[r²SCAN+U] Y3VO6 (R-3), at 300 K: frequency ω at which the normalized cumulative κ_L reaches 50% = 71 cm-1, frequency ω at which the normalized cumulative κ_L reaches 90% = 191 cm-1
[DFT-r2SCAN] monoclinic B2K2S7 (C2/c, No. 15), temperature: 600 K: frequency ω at which the normalized cumulative κ_L reaches 50% = 36 cm-1, frequency ω at which the normalized cumulative κ_L reaches 90% = 174 cm-1
[DFT-r2SCAN] rhombohedral ClCu3S3Te (R3m, No. 160), temperature: 300 K: frequency ω at which the normalized cumulative κ_L reaches 50% = 27 cm-1, frequency ω at which the normalized cumulative κ_L reaches 90% = 80 cm-1
[DFT-r2SCAN] zircon-type thulium vanadate, temperature: 300 K: frequency ω at which the normalized cumulative κ_L reaches 50% = 65 cm-1, frequency ω at which the normalized cumulative κ_L reaches 90% = 195 cm-1
[DFT-r2SCAN] AgGaCr4Se8 (F-43m), at 600 K: frequency ω at which the normalized cumulative κ_L reaches 50% = 33 cm-1, frequency ω at which the normalized cumulative κ_L reaches 90% = 109 cm-1
[DFT-r2SCAN] orthorhombic Cu3S2Te2V (Cmm2, No. 35), temperature: 300 K: frequency ω at which the normalized cumulative κ_L reaches 50% = 40 cm-1, frequency ω at which the normalized cumulative κ_L reaches 90% = 65 cm-1
[DFT-r2SCAN] monoclinic GeS2Sr (Pm, No. 6), temperature: 300 K: frequency ω at which the normalized cumulative κ_L reaches 50% = 55 cm-1, frequency ω at which the normalized cumulative κ_L reaches 90% = 143 cm-1
[DFT-r2SCAN] monoclinic Ba2N3Nb (C2/c, No. 15), temperature: 300 K: frequency ω at which the normalized cumulative κ_L reaches 50% = 41 cm-1, frequency ω at which the normalized cumulative κ_L reaches 90% = 304 cm-1